Computed values

We ran OFR2 on Ta7Nb9 (space group Pm-3m) and found that its near-Fermi-level density of states (DOS, window half-width ≈ 0.4 eV) is 1.434 states/eV per atom.
When nickel incorporated on the tantalum sublattice in 1T-S2Ta (1 of 9 replaced) is calculated with r²SCAN+D3(BJ) (remark: doubtful), the near-Fermi-level density of states (DOS, window half-width ≈ 0.4 eV) is 0.382 states/eV per atom, the net spin magnetization integrated over the cell is 2.121 μB and the maximum site-projected spin moment is 1.331 μB.
We ran DFT (r2SCAN) on a neutral Se vacancy (site 1 of 2) in Cr4SnSe8 (space group R-3m) (26-atom cell) and found that its near-Fermi-level density of states (DOS, window half-width ≈ 0.4 eV) is 0.286 states/eV per atom, its spin polarization near the Fermi level is 69.87 %, its net spin magnetization integrated over the cell is 22.3 μB and its maximum site-projected spin moment is 3.124 μB.
When tin incorporated on the indium sublattice (4-fold site) in In3O4 (space group I41/amd) (1 of 12 replaced) is calculated with DFT-LDA, the near-Fermi-level density of states (DOS, window half-width ≈ 0.4 eV) is 0.131 states/eV per atom.
We ran hybrid DFT (HSE06) on Ta substituting for Sc in ScGaAl (space group P-6m2) (1 in 12) and found that its near-Fermi-level density of states (DOS, window half-width ≈ 0.4 eV) is 0.290 states/eV per atom.
We ran OFR2 on DyNi4Cd (space group F-43m) (remark: not the ground state) and found that its near-Fermi-level density of states (DOS, window half-width ≈ 0.4 eV) is 1.469 states/eV per atom, its spin polarization near the Fermi level is -46.04 % and its maximum site-projected spin moment is 4.635 μB.
When Pb substituting for Sn (5-fold site) in Sr2Rh4Sn3Sb (space group C222) (1 in 9) is calculated with r²SCAN+SOC, the near-Fermi-level density of states (DOS, window half-width ≈ 0.4 eV) is 0.531 states/eV per atom.
When sodium incorporated on the barium sublattice in trigonal BaSi2 (space group P-3m1) (11.1% Na doping) is calculated with vdW-DF3-opt2, the near-Fermi-level density of states (DOS, window half-width ≈ 0.4 eV) is 0.303 states/eV per atom.
When MnPt7Ge2Bi2 (space group I4/mmm) is calculated with DFT (PBEsol), the near-Fermi-level density of states (DOS, window half-width ≈ 0.4 eV) is 0.544 states/eV per atom, the spin polarization near the Fermi level is 17.52 % and the maximum site-projected spin moment is 3.548 μB.
We ran DFT (r2SCAN) on a neutral vacant hafnium site (site 2 of 3) in C5Hf6 (space group R-3m) (33-atom supercell) and found that its near-Fermi-level density of states (DOS, window half-width ≈ 0.4 eV) is 0.313 states/eV per atom.
We ran TM on a neutral vacant scandium site (site 2 of 2) in C2Sc4SeSn (space group P-6m2) (32-atom supercell) and found that its near-Fermi-level density of states (DOS, window half-width ≈ 0.4 eV) is 0.301 states/eV per atom.
When antimony incorporated on the sulfur sublattice (site 2 of 7) in S7SeTa3W (space group Cm) (1 of 21 replaced) is calculated with DFT (r2SCAN), the near-Fermi-level density of states (DOS, window half-width ≈ 0.4 eV) is 0.483 states/eV per atom.
We ran hybrid DFT (HSE06) on Ba2GaSn4Zn3 (space group P-4m2) and found that its near-Fermi-level density of states (DOS, window half-width ≈ 0.4 eV) is 0.238 states/eV per atom.
We ran r²SCAN+SOC on La5Zn3 (space group P4/mmm) and found that its near-Fermi-level density of states (DOS, window half-width ≈ 0.4 eV) is 1.020 states/eV per atom.
We ran r²SCAN+SOC on La5YIn6 (space group C2/m) and found that its near-Fermi-level density of states (DOS, window half-width ≈ 0.4 eV) is 0.621 states/eV per atom.
When La2Ir4CuGa3 (space group P-4m2) is calculated with SG4, the near-Fermi-level density of states (DOS, window half-width ≈ 0.4 eV) is 0.477 states/eV per atom.